Calculations on an O atom (bonded to 1 Ga and 2 Zn; 3.26 Å from the defect) at an O vacancy holding one H (charge +1; as H on metal; the missing O was bonded to 2 In and 2 Zn; nearest metals Zn at 1.7 Å, In at 2.5 Å, In at 2.7 Å, Zn at 2.8 Å and Ga at 3.1 Å) in a-In–Ga–Zn–O with cation ratio In:Ga:Zn = 5:1:3 with HSE06 on r²SCAN geometries (remark: such values missed their lab check; a learned potential made the glass; includes a lasting rearrangement of the glass) yield a ¹⁷O NMR quadrupolar coupling parameter C_Q of 4.94 MHz. Calculations on an O atom (bonded to 1 In and 2 Zn; 3.59 Å from the defect) at an O vacancy (charge +2; the missing O was bonded to 2 In and 2 Zn; nearest metals In at 2.2 Å, Zn at 2.3 Å, Zn at 2.4 Å, In at 2.6 Å and Zn at 3.4 Å) in amorphous ternary oxide containing indium and zinc in a mole ratio of 1 to 2 with LAK on r²SCAN geometries (remark: such values missed their lab check; a learned potential made the glass; includes a lasting rearrangement of the glass) yield a ¹⁷O NMR quadrupolar coupling parameter C_Q of 4.67 MHz. Calculations on an O atom (bonded to 1 In, 1 Ga and 2 Zn; 3.46 Å from the defect) at interstitial H (charge +1; as a hydroxyl; nearest metals Zn at 2.5 Å, Zn at 2.5 Å, In at 2.7 Å, Zn at 2.7 Å and In at 3.0 Å) in a-In–Ga–Zn–O with cation ratio In:Ga:Zn = 2:1:3 with HSE06 on r²SCAN geometries (remark: such values missed their lab check; a learned potential made the glass) yield a ¹⁷O NMR quadrupolar coupling parameter C_Q of -2.76 MHz. Calculations on an O atom (bonded to 2 In, 1 Ga and 1 Zn; 3.43 Å from the defect) at an O vacancy (charge +2; the missing O was bonded to 2 In and 1 Zn; nearest metals Zn at 2.0 Å, In at 2.1 Å, In at 2.3 Å, Zn at 2.7 Å and Zn at 3.1 Å) in a-InGaZnO$_4$ with HSE06 on r²SCAN geometries (remark: such values missed their lab check; a learned potential made the glass) yield a ¹⁷O NMR quadrupolar coupling parameter C_Q of -3.55 MHz. Calculations on an O atom (bonded to 1 In, 1 Ga and 1 Zn; to 1 In, 1 Ga and 2 Zn without the defect; 2.54 Å from the defect) at an O vacancy (charge 0; the missing O was bonded to 1 In, 1 Ga and 2 Zn; nearest metals Ga at 1.4 Å, Zn at 1.4 Å, In at 2.5 Å, Zn at 2.7 Å and Zn at 3.4 Å) in amorphous In-Ga-Zn oxide (In:Ga:Zn = 1:3:2) with HSE06 on r²SCAN geometries (remark: such values missed their lab check; a learned potential made the glass) yield a ¹⁷O NMR quadrupolar coupling parameter C_Q of 3.86 MHz. Calculations on an O atom (bonded to 1 In, 1 Ga and 2 Zn; 2.83 Å from the defect) at interstitial H (charge -1; as a hydroxyl; nearest metals Zn at 2.4 Å, Zn at 2.5 Å, Zn at 2.5 Å, Ga at 2.7 Å and In at 2.8 Å) in a-In–Ga–Zn–O with cation ratio In:Ga:Zn = 5:1:6 with HSE06 on r²SCAN geometries (remark: such values missed their lab check; a learned potential made the glass; it may ionize in a larger cell; metals trap two of the electrons, and in HSE06 such forms are almost never as stable as charge +1; includes a lasting rearrangement of the glass) yield a ¹⁷O NMR quadrupolar coupling parameter C_Q of -1.83 MHz. With LAK on r²SCAN geometries, we obtain for an O atom (bonded to 3 In; 3.06 Å from the defect) at interstitial H (charge -1; as a hydroxyl; nearest metals In at 2.6 Å, In at 2.6 Å, In at 3.2 Å, Ga at 3.2 Å and In at 3.3 Å) in amorphous ternary oxide containing indium and gallium in a mole ratio of 3 to 1 (remark: such values missed their lab check; a learned potential made the glass; it may ionize in a larger cell; metals trap two of the electrons, and in HSE06 such forms are almost never as stable as charge +1) a ¹⁷O NMR quadrupolar coupling parameter C_Q of 3.79 MHz. With DFT (r2SCAN), we obtain for an O atom (neighbours In at 2.06 Å (which has 5 O), In at 2.08 Å (4 O), In at 2.11 Å (5 O); 2.64 Å from the defect) at interstitial H (charge -1; as H on metal; nearest metals In at 1.9 Å, In at 2.2 Å, In at 2.6 Å, In at 3.2 Å and In at 3.3 Å) in a-In–Ga–Zn–O with cation ratio In:Ga:Zn = 10:1:1 (remark: such values missed their lab check; a learned potential made the glass; usually not the lowest form at this charge) a ¹⁷O NMR quadrupolar coupling parameter C_Q of 5.52 MHz and an electric-field-gradient (EFG) asymmetry η of 0.73. With LAK on r²SCAN geometries, we obtain for an O atom (bonded to 2 In and 2 Zn; to 3 In and 2 Zn without the defect; 3.57 Å from the defect) at interstitial H (charge -1; as a hydroxyl; nearest metals Zn at 2.4 Å, Zn at 2.4 Å, In at 2.5 Å, In at 2.6 Å and Zn at 3.4 Å) in amorphous ternary oxide containing indium and zinc in a mole ratio of 1 to 3 (remark: such values missed their lab check; a learned potential made the glass; it may ionize in a larger cell; metals trap two of the electrons, and in HSE06 such forms are almost never as stable as charge +1) a ¹⁷O NMR quadrupolar coupling parameter C_Q of 1.25 MHz. With LAK on r²SCAN geometries, we obtain for an O atom (bonded to 2 In, 1 Ga and 1 Zn at 1.83 to 2.35 Å) in a-In–Ga–Zn–O with cation ratio In:Ga:Zn = 4:2:3 (defect-free, melt-quenched sample 3) (remark: such values missed their lab check; a learned potential made the glass) a ¹⁷O NMR quadrupolar coupling parameter C_Q of -2.14 MHz. Calculations on an O atom (bonded to 3 In and 1 Zn; 3.65 Å from the defect) at interstitial H (charge -1; as a hydroxyl; nearest metals Zn at 2.2 Å, Zn at 2.4 Å, In at 2.6 Å, In at 2.6 Å and In at 2.7 Å) in amorphous In-Zn oxide (In:Zn = 1:1) with DFT (r2SCAN) (remark: such values missed their lab check; a learned potential made the glass; metals trap two of the electrons, and in HSE06 such forms are almost never as stable as charge +1; includes a lasting rearrangement of the glass; the sign means little, as η is near 1) yield a ¹⁷O NMR quadrupolar coupling parameter C_Q of -2.33 MHz and an electric-field-gradient (EFG) asymmetry η of 0.94. With DFT (r2SCAN), we obtain for an O atom (bonded to 1 Ga and 3 Zn; 2.77 Å from the defect) at interstitial H (charge -1; as H on metal; nearest metals Ga at 1.6 Å, Ga at 2.2 Å, Ga at 3.0 Å, Zn at 3.1 Å and Zn at 3.3 Å) in amorphous Ga-Zn oxide (Ga:Zn = 1:1) (remark: such values missed their lab check; a learned potential made the glass; usually not the lowest form at this charge) a ¹⁷O NMR quadrupolar coupling parameter C_Q of -1.03 MHz and an electric-field-gradient (EFG) asymmetry η of 0.27. Calculations on an O atom (bonded to 1 In, 1 Ga and 2 Zn; 3.17 Å from the defect) at interstitial H (charge +1; as a hydroxyl; nearest metals Ga at 2.5 Å, Zn at 2.6 Å, In at 2.7 Å, Zn at 2.8 Å and In at 3.0 Å) in a-In–Ga–Zn–O with cation ratio In:Ga:Zn = 2:1:1 with LAK on r²SCAN geometries (remark: such values missed their lab check; a learned potential made the glass; includes a lasting rearrangement of the glass; the sign means little, as η is near 1) yield a ¹⁷O NMR quadrupolar coupling parameter C_Q of -2.89 MHz. With LAK on r²SCAN geometries, we obtain for an O atom (bonded to 4 Zn; 3.29 Å from the defect) at an O vacancy holding one H (charge +1; as H on metal; the missing O was bonded to 4 Zn; nearest metals Zn at 1.8 Å, Zn at 2.0 Å, Zn at 2.5 Å, Zn at 3.0 Å and Ga at 3.0 Å) in amorphous ternary oxide containing gallium and zinc in a mole ratio of 1 to 2 (remark: such values missed their lab check; a learned potential made the glass) a ¹⁷O NMR quadrupolar coupling parameter C_Q of -1.73 MHz. Calculations on an O atom (bonded to 2 In, 1 Ga and 1 Zn; to 1 In, 1 Ga and 1 Zn without the defect; 3.54 Å from the defect) at an O vacancy (charge +2; the missing O was bonded to 2 In and 1 Zn; nearest metals Zn at 2.0 Å, In at 2.3 Å, In at 2.6 Å, Ga at 3.2 Å and Zn at 3.3 Å) in a-In–Ga–Zn–O with cation ratio In:Ga:Zn = 3:1:2 with HSE06 on r²SCAN geometries (remark: such values missed their lab check; a learned potential made the glass; the sign means little, as η is near 1) yield a ¹⁷O NMR quadrupolar coupling parameter C_Q of 2.36 MHz. Calculations on an O atom (bonded to 1 In, 1 Ga and 2 Zn; 3.00 Å from the defect) at an O vacancy holding two H (charge +2; as one H on metal and a hydroxyl; the missing O was bonded to 1 Ga and 2 Zn; nearest metals Ga at 1.8 Å, Zn at 1.9 Å, Zn at 2.9 Å, Ga at 3.3 Å and Zn at 3.4 Å) in amorphous In-Ga-Zn oxide (In:Ga:Zn = 1:1:4) with LAK on r²SCAN geometries (remark: such values missed their lab check; a learned potential made the glass) yield a ¹⁷O NMR quadrupolar coupling parameter C_Q of 3.79 MHz. Calculations on an O atom (bonded to 4 Zn; 3.12 Å from the defect) at an O vacancy (charge 0; the missing O was bonded to 1 Ga and 3 Zn; nearest metals Zn at 1.4 Å, Zn at 1.6 Å, Zn at 2.0 Å, Ga at 2.5 Å and Zn at 2.9 Å) in amorphous In-Ga-Zn oxide (In:Ga:Zn = 1:3:6) with LAK on r²SCAN geometries (remark: such values missed their lab check; a learned potential made the glass) yield a ¹⁷O NMR quadrupolar coupling parameter C_Q of 1.50 MHz. With HSE06 on r²SCAN geometries, we obtain for an O atom (bonded to 3 Ga; 3.81 Å from the defect) at interstitial H (charge +1; as a hydroxyl; nearest metals In at 2.7 Å, Ga at 2.7 Å, In at 2.7 Å, Ga at 2.8 Å and In at 2.9 Å) in amorphous In-Ga oxide (In:Ga = 1:1) (remark: such values missed their lab check; a learned potential made the glass; includes a lasting rearrangement of the glass) a ¹⁷O NMR quadrupolar coupling parameter C_Q of 6.48 MHz. With LAK on r²SCAN geometries, we obtain for an O atom (bonded to 2 Ga and 1 Zn at 1.84 to 1.98 Å) in a-In–Ga–Zn–O with cation ratio In:Ga:Zn = 2:3:1 (defect-free, melt-quenched sample 2) (remark: such values missed their lab check; a learned potential made the glass) a ¹⁷O NMR quadrupolar coupling parameter C_Q of 5.63 MHz. With DFT (r2SCAN), we obtain for an O atom (bonded to 4 In; 2.06 Å from the defect) at interstitial H (charge -1; as a hydroxyl; nearest metals Ga at 2.4 Å, In at 2.6 Å, In at 2.7 Å, In at 2.8 Å and In at 3.2 Å) in a-In–Ga–Zn–O with cation ratio In:Ga:Zn = 4:1:1 (remark: such values missed their lab check; a learned potential made the glass; metals trap two of the electrons, and in HSE06 such forms are almost never as stable as charge +1; includes a lasting rearrangement of the glass) a ¹⁷O NMR quadrupolar coupling parameter C_Q of -2.04 MHz and an electric-field-gradient (EFG) asymmetry η of 0.18. Calculations on an O atom (bonded to 3 Ga; 2.45 Å from the defect) at an O vacancy holding one H (charge -1; as H on metal; the missing O was bonded to 3 Ga; nearest metals Ga at 1.7 Å, Ga at 1.9 Å, Ga at 2.3 Å, Ga at 3.4 Å and Ga at 3.6 Å) in a-Ga$_2$O$_3$ with DFT (r2SCAN) (remark: such values missed their lab check; a learned potential made the glass; metals trap two of the electrons, and in HSE06 such forms are almost never as stable as charge +1) yield a ¹⁷O NMR quadrupolar coupling parameter C_Q of 5.97 MHz and an electric-field-gradient (EFG) asymmetry η of 0.36. Calculations on an O atom (bonded to 3 In and 1 Zn at 2.00 to 2.61 Å) in a-In–Ga–Zn–O with cation ratio In:Ga:Zn = 2:1:2 (defect-free, melt-quenched sample 3) with DFT (r2SCAN) (remark: such values missed their lab check; a learned potential made the glass) yield a ¹⁷O NMR quadrupolar coupling parameter C_Q of 3.24 MHz and an electric-field-gradient (EFG) asymmetry η of 0.40. With DFT (r2SCAN), we obtain for an O atom (bonded to 3 In at 2.06 to 2.10 Å) in a-In–Ga–Zn–O with cation ratio In:Ga:Zn = 2:2:1 (defect-free, melt-quenched sample 1) (remark: such values missed their lab check; a learned potential made the glass) a ¹⁷O NMR quadrupolar coupling parameter C_Q of 4.92 MHz and an electric-field-gradient (EFG) asymmetry η of 0.40. With LAK on r²SCAN geometries, we obtain for an O atom (bonded to 3 Ga at 1.89 to 1.91 Å) (the higher in coupling of 2 such) in amorphous ternary oxide containing indium and gallium in a mole ratio of 1 to 5 (defect-free, melt-quenched sample 1) (remark: such values missed their lab check; a learned potential made the glass) a ¹⁷O NMR quadrupolar coupling parameter C_Q of 5.58 MHz.